Calculated properties

| crystal | system | theory | remark | removal energy (at the easiest site found, with any ligands taken from the surface) [eV] |
|---|---|---|---|---|
| initially bare Ge(100), with buckled dimers (p(2×2)), after adsorbing 4.7 I per nm² | removal of one surface atom as GeI2(g), 1.28 nm² cell | rev-vdW-DF2//r2SCAN+rVV10 | not checked against measurements; an upper bound | 2.95 |